DFT results

Crystal & Space group & System & Method & Result \\
\hline
Mg2ZrSn & P4/mmm & 119Sn Mössbauer spectrum & r2SCAN & δ(Sn) relative to CaSnO3 or SnO2 1.69 mm/s; quadrupole splitting (QS) at the Sn site -1.20 mm/s; Sn-site Vzz 14.5 ×10²¹ V/m²; EFG asymmetry (Sn) 0.01 \\
Rb2SnS3 & C2/m & 119Sn nuclear gamma resonance (NGR) spectrum & r2SCAN+rVV10 & δ(Sn) relative to CaSnO3 or SnO2 1.29 mm/s; quadrupole splitting (QS) at the Sn site 1.32 mm/s; Sn-site Vzz -14.2 ×10²¹ V/m²; EFG asymmetry (Sn) 0.88 \\
BiSn2Cl7 & C2/c & 119Sn nuclear gamma resonance (NGR) spectrum & r2SCAN+rVV10 & δ(Sn) relative to CaSnO3 or SnO2 3.76 mm/s; quadrupole splitting (QS) at the Sn site 1.52 mm/s; Sn-site Vzz -18.1 ×10²¹ V/m²; EFG asymmetry (Sn) 0.29 \\
Li2MnSnBr6 & R3 & 119Sn Mössbauer spectrum & r2SCAN+rVV10 & δ(Sn) relative to CaSnO3 or SnO2 4.24 mm/s; quadrupole splitting (QS) at the Sn site -0.10 mm/s; Sn-site Vzz 1.16 ×10²¹ V/m²; EFG asymmetry (Sn) 0.05 \\
CaYAgSn & F-43m & 119Sn nuclear gamma resonance (NGR) spectrum & r2SCAN & δ(Sn) relative to CaSnO3 or SnO2 1.90 mm/s; quadrupole splitting (QS) at the Sn site 0.00 mm/s \\
CdInSnBr5 & C2/c & 119Sn Mössbauer spectrum & r2SCAN+rVV10 & δ(Sn) relative to CaSnO3 or SnO2 4.23 mm/s; quadrupole splitting (QS) at the Sn site 0.50 mm/s; Sn-site Vzz -5.99 ×10²¹ V/m²; EFG asymmetry (Sn) 0.08 \\
ScAgSn & F-43m & 119Sn Mössbauer spectrum & r2SCAN & δ(Sn) relative to CaSnO3 or SnO2 1.66 mm/s; quadrupole splitting (QS) at the Sn site 0.00 mm/s \\
BaPd2GaSn & P4/nmm & 119Sn Mössbauer spectrum & r2SCAN & δ(Sn) relative to CaSnO3 or SnO2 1.93 mm/s; quadrupole splitting (QS) at the Sn site -0.19 mm/s; Sn-site Vzz 2.27 ×10²¹ V/m²; EFG asymmetry (Sn) 0.00 \\
Ag8SnSe6 & Pmn2_1 & 119Sn nuclear gamma resonance (NGR) spectrum & r2SCAN & δ(Sn) relative to CaSnO3 or SnO2 1.62 mm/s; quadrupole splitting (QS) at the Sn site -0.25 mm/s; Sn-site Vzz 2.96 ×10²¹ V/m²; EFG asymmetry (Sn) 0.03 \\
Cs3SnPSe7 & P-1 & 119Sn nuclear gamma resonance (NGR) spectrum & r2SCAN+rVV10 & δ(Sn) relative to CaSnO3 or SnO2 1.61 mm/s; quadrupole splitting (QS) at the Sn site 1.14 mm/s; Sn-site Vzz 11.9 ×10²¹ V/m²; EFG asymmetry (Sn) 1 \\
Mg4AgSn & C2/c & 119Sn nuclear gamma resonance (NGR) spectrum & r2SCAN & δ(Sn) relative to CaSnO3 or SnO2 2.20 mm/s; quadrupole splitting (QS) at the Sn site 0.78 mm/s; Sn-site Vzz -9.25 ×10²¹ V/m²; EFG asymmetry (Sn) 0.26 \\
HfTcSn & I4/mmm & 119Sn Mössbauer spectrum & r2SCAN & δ(Sn) relative to CaSnO3 or SnO2 1.64 mm/s; quadrupole splitting (QS) at the Sn site 0.39 mm/s; Sn-site Vzz -4.65 ×10²¹ V/m²; EFG asymmetry (Sn) 0.00 \\
Cu2ZnSnS4 & I-42m & 119Sn nuclear gamma resonance (NGR) spectrum & r2SCAN & δ(Sn) relative to CaSnO3 or SnO2 1.63 mm/s; quadrupole splitting (QS) at the Sn site -0.12 mm/s; Sn-site Vzz 1.45 ×10²¹ V/m²; EFG asymmetry (Sn) 0.00 \\
Cs4Mg2PbSn & Amm2 & 119Sn nuclear gamma resonance (NGR) spectrum & r2SCAN & δ(Sn) relative to CaSnO3 or SnO2 2.08 mm/s; quadrupole splitting (QS) at the Sn site -0.32 mm/s; Sn-site Vzz 3.55 ×10²¹ V/m²; EFG asymmetry (Sn) 0.67 \\
BaCu4SnP2 & P4/mmm & 119Sn Mössbauer spectrum & r2SCAN & δ(Sn) relative to CaSnO3 or SnO2 2.03 mm/s; quadrupole splitting (QS) at the Sn site 0.35 mm/s; Sn-site Vzz -4.25 ×10²¹ V/m²; EFG asymmetry (Sn) 0.00 \\
PrPdSn & Pnma & 119Sn nuclear gamma resonance (NGR) spectrum & r2SCAN & δ(Sn) relative to CaSnO3 or SnO2 1.76 mm/s; quadrupole splitting (QS) at the Sn site -0.77 mm/s; Sn-site Vzz 9.28 ×10²¹ V/m²; EFG asymmetry (Sn) 0.09 \\